First-principles data

GGA-PBEsol predicts that In2AlAs2Sb [I-4m2] has a lowest zone-center optical phonon frequency (negative if imaginary) of 39.60 cm⁻¹.
HSE12s predicts that the (101) facet of Co<sub>5</sub>Hf<sub>4</sub>Y [P4/mmm, no. 123] (9.2 Å thick) has a N(E) within ~0.2 eV of E<sub>F</sub> of 0.433 states/eV per atom, a spin polarization near E<sub>F</sub> of 11.44 % and a largest local magnetic moment (spin contribution) of 1.861 μ_B.
r²SCAN predicts that Ir<sub>3</sub>La<sub>2</sub>Mn [R-3m, no. 166] has a N(E) within ~0.4 eV of E<sub>F</sub> of 0.643 states/eV per atom, a spin polarization near E<sub>F</sub> of -6.66 % and a largest local magnetic moment (spin contribution) of 3.708 μ_B.
r²SCAN+SOC gives the (110) facet of NbRh<sub>8</sub> [I4/mmm, no. 139] (11.4 Å thick) a N(E) within ~0.2 eV of E<sub>F</sub> of 1.274 states/eV per atom.
GGA-PBEsol gives the (110) facet of O<sub>4</sub>TiW [I4<sub>1</sub>md, no. 109] (11.9 Å thick) a surface energy per unit area of 1.08 J m⁻².
HSE gives Au4LiPd2 [Immm] a N(E) within ~0.4 eV of E<sub>F</sub> of 0.251 states/eV per atom and a formation energy referenced to the Immm phases of Au<sub>4</sub>Li<sub>3</sub> and Au<sub>4</sub>Pd<sub>3</sub> of -22.96 meV atom⁻¹.
DD-RSH-CAM predicts that RbH2OF [Pnma] has a calculated largest eigenvalue gap in the neighborhood of the Fermi level of 11.55 eV and a calculated energy separation between the highest filled and lowest empty states of 11.55 eV.
PET-OMat-S (machine-learned potential) gives Pd8InSn2 [Immm] a lowest zone-center optical phonon frequency (negative if imaginary) of 54.52 cm⁻¹.
PET-OMat-S (machine-learned potential) predicts that Al<sub>2</sub>LaPd<sub>4</sub> [I4/mmm, no. 139] has a B<sub>0</sub> of 119 GPa.
GGA-PBEsol predicts that the Pt<sub>Fe</sub> defect (site 1 of 3) in Co<sub>3</sub>Fe<sub>3</sub>Mn [Fmm2, no. 42] (16.7% Pt doping) has an a-axis lattice constant of 2.743 Å, a b of 4.062 Å, a c of 28.14 Å, a mean distance between the dopant and its 8 nearest neighbours of 2.537 Å and a ΔV<sub>atom</sub>/V<sub>atom</sub> of 3.278 %.
v2-sregTM predicts that the (110) surface of Ti4Ta2C5 [C2/m] (8.8 Å film) has a N(E) within ~0.2 eV of E<sub>F</sub> of 0.534 states/eV per atom.
GGA-PBEsol gives the (110) surface of SnGe5 [Cmc21] (12.3 Å film, hydrogen-capped) a γ (relative to bulk and molecular H<sub>2</sub>) of 0.394 J m⁻².